LuBiCl₆ [C2, monoclinic] by r2SCAN with the gap of HSE06, with independent particles -> film's extinction coefficient k at 193 nm 1.11, film's refractive index n at 193 nm 2.16